* tetragonal CaMgHf2P4 [P4/mmm], neutral Ca_Hf center, supercell of 64 atoms: DFT-r2SCAN average outward movement of the atoms coordinating the defect site 0.141 Å, max. displacement of host atoms 0.212 Å
* In3GaSe3S [P3m1], neutral Se-on-S antisite, 32-atom cell: PBE+D3(BJ) average outward movement of the atoms coordinating the defect site 0.031 Å, max. displacement of host atoms 0.040 Å
* rhombohedral zinc silicon nitride (ZnSiN2) [R3m], neutral v_N center (next to 3 Si and 1 Zn), supercell of 28 atoms: DFT-PBE average outward movement of the atoms coordinating the defect site -0.030 Å, max. displacement of host atoms 0.237 Å
* orthorhombic In3AlP3Sb [Amm2], neutral Al_Sb center, supercell of 32 atoms: DFT-PBE average outward movement of the atoms coordinating the defect site -0.073 Å, max. displacement of host atoms 0.171 Å
* monoclinic ordered Ge0.5Si0.5O2 [P2_1], neutral Si_Ge center, supercell of 24 atoms: DFT-PBEsol average outward movement of the atoms coordinating the defect site -0.121 Å, max. displacement of host atoms 0.142 Å
* tetragonal RuIr [P4/mmm], neutral Ir_Ru center, supercell of 32 atoms: DFT-PBEsol average outward movement of the atoms coordinating the defect site 0.009 Å, max. displacement of host atoms 0.010 Å
* PdSeS [P21/c], neutral S vacancy, 24-atom cell: DFT-PBEsol average outward movement of the atoms coordinating the defect site -0.005 Å, max. displacement of host atoms 0.534 Å
* cubic titanium orthosilicate (TiSiO4) [F-43m], neutral v_Ti center, supercell of 24 atoms: DFT-PBEsol average outward movement of the atoms coordinating the defect site 0.137 Å, max. displacement of host atoms 0.726 Å
* tetragonal HfNbCN [P4/mmm], neutral v_Hf center, +1.5% biaxial strain in the (001) plane of the ordered structure, 32-atom supercell: DFT-PBEsol average outward movement of the atoms coordinating the defect site 0.030 Å, max. displacement of host atoms 0.076 Å
* tetragonal lanthanum copper oxyselenide (LaCuOSe) [P4/nmm], neutral v_Se center, supercell of 32 atoms: DFT-PBE average outward movement of the atoms coordinating the defect site -0.338 Å, max. displacement of host atoms 0.933 Å
* stannite-type CCdTS, neutral v_Cd center, supercell of 32 atoms: DFT-r2SCAN average outward movement of the atoms coordinating the defect site -0.151 Å, max. displacement of host atoms 0.153 Å
* rhombohedral NiAu [R-3m], neutral Ni_Au center, supercell of 32 atoms: DFT-PBE average outward movement of the atoms coordinating the defect site -0.080 Å, max. displacement of host atoms 0.127 Å
* In3GaAs2Sb2 [Pm], neutral In vacancy (site 1 of 3), 32-atom cell: DFT-PBEsol average outward movement of the atoms coordinating the defect site -0.472 Å, max. displacement of host atoms 0.809 Å
* monoclinic ordered Hf0.5Ti0.5O2 [C2/m], neutral v_Hf center, supercell of 36 atoms: DFT-PBE average outward movement of the atoms coordinating the defect site 0.283 Å, max. displacement of host atoms 1.278 Å
* Co2SiO4 [Fd-3m], neutral Co vacancy, 28-atom cell: DFT-PBE average outward movement of the atoms coordinating the defect site 0.067 Å, max. displacement of host atoms 0.121 Å
* rhombohedral Sc3InAlN5 [R3m], neutral v_N center (site 5 of 5), supercell of 30 atoms: DFT-PBE average outward movement of the atoms coordinating the defect site 0.104 Å, max. displacement of host atoms 0.134 Å
* WMo3Se2Te6 [P3m1], neutral Te vacancy (site 3 of 6), 36-atom cell: rev-vdW-DF2 average outward movement of the atoms coordinating the defect site 0.112 Å, max. displacement of host atoms 0.188 Å
* tetragonal NbRu2Al [P4/mmm], neutral Ru_Nb center, supercell of 32 atoms: DFT-PBE average outward movement of the atoms coordinating the defect site 0.032 Å, max. displacement of host atoms 0.125 Å
* Ga5AlN4P2 [P3m1], neutral Ga vacancy (site 1 of 5), 36-atom cell: DFT-PBE average outward movement of the atoms coordinating the defect site -0.181 Å, max. displacement of host atoms 0.534 Å
* beta-magnesium dichloride, neutral v_Cl center, biaxial ε∥ = +1% on (0001), 27 atoms/cell: rVV10 average outward movement of the atoms coordinating the defect site -0.036 Å, max. displacement of host atoms 0.051 Å
* ringwoodite (dimagnesium silicate), neutral Mg_Si center, supercell of 56 atoms: DFT-PBE average outward movement of the atoms coordinating the defect site 0.267 Å, max. displacement of host atoms 0.267 Å
* cubic Ba2ZrTiO6 [Fm-3m], neutral v_Ba center, supercell of 40 atoms: DFT-PBEsol average outward movement of the atoms coordinating the defect site 0.073 Å, max. displacement of host atoms 0.075 Å
* monoclinic La2HfWO8 [Pc], neutral v_La center (site 1 of 2), supercell of 24 atoms: DFT-PBE average outward movement of the atoms coordinating the defect site 0.223 Å, max. displacement of host atoms 0.457 Å
* tetragonal calcium difluoride (CaF2) [I4/mmm], neutral v_F center, biaxial ε∥ = +1% on (001), 24 atoms/cell: DFT-PBE average outward movement of the atoms coordinating the defect site 0.021 Å, max. displacement of host atoms 0.032 Å
* Ca3PCl3 perovskite, neutral v_Cl center, supercell of 28 atoms: DFT-PBE average outward movement of the atoms coordinating the defect site -0.004 Å, max. displacement of host atoms 0.009 Å
* monoclinic YSc2Al2N5 [C2/m], neutral v_Al center, supercell of 30 atoms: DFT-PBE average outward movement of the atoms coordinating the defect site 0.210 Å, max. displacement of host atoms 0.283 Å
* In2GaAlO6 [P-6m2], neutral Ga-on-In antisite, 30-atom cell: DFT-r2SCAN average outward movement of the atoms coordinating the defect site -0.133 Å, max. displacement of host atoms 0.134 Å
* tetragonal zinc tin antimonide (ZnSnSb2) [I-42d], neutral v_Sn center, supercell of 32 atoms: DFT-PBEsol average outward movement of the atoms coordinating the defect site -0.487 Å, max. displacement of host atoms 0.498 Å
* trigonal ordered Sn0.25Ge0.75 [P3m1], neutral v_Sn center (next to 1 Ge and 3 Sn), supercell of 36 atoms: DFT-PBEsol average outward movement of the atoms coordinating the defect site -0.569 Å, max. displacement of host atoms 0.622 Å
* rhombohedral Cs3RbBr2I2 [R-3m], neutral v_I center, supercell of 32 atoms: DFT-PBEsol average outward movement of the atoms coordinating the defect site -0.022 Å, max. displacement of host atoms 0.041 Å
* stannite copper cadmium germanium selenide [I-42m], neutral Ge_Cd center, supercell of 32 atoms: DFT-r2SCAN average outward movement of the atoms coordinating the defect site 0.046 Å, max. displacement of host atoms 0.047 Å
* orthorhombic WMo2Si6 [C222], neutral v_Mo center, supercell of 36 atoms: DFT-r2SCAN average outward movement of the atoms coordinating the defect site -0.070 Å, max. displacement of host atoms 0.111 Å